MnFeB2 in Imm2, orthorhombic
functional: HSE06 hybrid DFT
remark: doubtful: a missing or small moment may come from starting with too little spin, or none
ΔH_f: 0.50 eV atom⁻¹

ZnC4H4Se3S in P1, triclinic
functional: DFT (PBEsol)
ΔH_f: 0.05 eV atom⁻¹

SrOs2O6 in P-31m, trigonal
functional: HSE06 hybrid DFT
ΔH_f: -1.33 eV atom⁻¹

Cs2OsO2F4 in C2/m, monoclinic
functional: TPSS
remark: doubtful: it includes the strain energy of another functional's geometry
ΔH_f: -2.00 eV atom⁻¹

Sc2Ru3Ga in Cmmm, orthorhombic
functional: r²SCAN+SOC
ΔH_f: -0.53 eV atom⁻¹

BaCdOS in P63mc, hexagonal
functional: r2SCAN meta-GGA
ΔH_f: -1.91 eV atom⁻¹

MnRh2 in C2/m
functional: DFT (PBEsol)
remark: not the ground state
ΔH_f: -0.06 eV atom⁻¹

half-Heusler YPdSb
functional: PET-MAD-S 1.6+D3(BJ) (machine-learned potential)
ΔH_f: -1.27 eV atom⁻¹

Rh2CuAl in Fm-3m, cubic
functional: r²SCAN-L
ΔH_f: -0.53 eV atom⁻¹

BaMg7O8 in P-6m2, hexagonal
functional: PBEsol+D3
remark: doubtful: it includes the strain energy of another functional's geometry
ΔH_f: -2.36 eV atom⁻¹

MgAl2Te4 in I-4
functional: DFT-LDA
ΔH_f: -0.53 eV atom⁻¹

AgSb in Amm2
functional: PBEsol+D3(BJ)
remark: doubtful: it includes the strain energy of another functional's geometry
ΔH_f: 0.22 eV atom⁻¹

PbMg3SeTe3 in P3m1, trigonal
functional: HSE06 hybrid DFT
ΔH_f: -0.91 eV atom⁻¹

MgZn2Ga3 in Cmmm, orthorhombic
functional: r2SCAN meta-GGA
ΔH_f: 0.01 eV atom⁻¹

In4GaAsBi4 in R3m, rhombohedral
functional: r2SCAN meta-GGA
ΔH_f: -0.10 eV atom⁻¹

In5P2AsSb2 in I-4m2, tetragonal
functional: DFT-LDA
ΔH_f: -0.13 eV atom⁻¹

Hf2TaSi6 in C222, orthorhombic
functional: rMS-RPBEl
ΔH_f: -0.46 eV atom⁻¹

LaRh2B2C in I4/mmm, tetragonal
functional: r2SCAN meta-GGA
ΔH_f: -0.69 eV atom⁻¹

TiNi6Si4 in P-6m2
functional: r2SCAN meta-GGA
ΔH_f: -0.59 eV atom⁻¹

VTa in Cmmm, orthorhombic
functional: WC
ΔH_f: 0.09 eV atom⁻¹

PdAl2 in P-62m, hexagonal
functional: MS-B86bl
ΔH_f: -0.66 eV atom⁻¹

MgLaCu2P2 in P-3m1, trigonal
functional: HSE06 hybrid DFT
ΔH_f: -0.82 eV atom⁻¹

monoclinic BaCO3
functional: DFT-LDA
ΔH_f: -2.62 eV atom⁻¹
experiment: BaCO3 (witherite, Pnma): formation enthalpy = -1216.3 kJ/mol, or -2.5212 eV/atom (298 K)

MnVCo6Si4 in C2/m
functional: SevenNet-0 (machine-learned potential)
remark: doubtful: it relaxed to a cell whose proportions differ from the given one's by over 8%
ΔH_f: -0.46 eV atom⁻¹

Ti2MoGa in P4/mmm, tetragonal
functional: PET-OMat-S (machine-learned potential)
ΔH_f: -0.39 eV atom⁻¹

ZrAuAg in I4mm, tetragonal
functional: DFT (PBEsol)
ΔH_f: -0.39 eV atom⁻¹

Zr4Se7S in Cm, monoclinic
functional: r2SCAN meta-GGA
remark: doubtful: it includes the strain energy of another functional's geometry
ΔH_f: -1.60 eV atom⁻¹

ScCuOTe in P4/nmm, tetragonal
functional: DFT (PBEsol)
ΔH_f: -1.73 eV atom⁻¹

SrMg4Sc in F-43m, cubic
functional: r2SCAN meta-GGA
ΔH_f: -0.01 eV atom⁻¹

ZrTe2Cl2 in C2/m, monoclinic
functional: rev-vdW-DF2
ΔH_f: -1.24 eV atom⁻¹

CsKH2Br4 in I422, tetragonal
functional: r2SCAN meta-GGA
ΔH_f: -1.25 eV atom⁻¹

TiVTaS6 in P3m1, trigonal
functional: DFT (PBEsol)
remark: doubtful: it includes the strain energy of another functional's geometry
ΔH_f: -1.17 eV atom⁻¹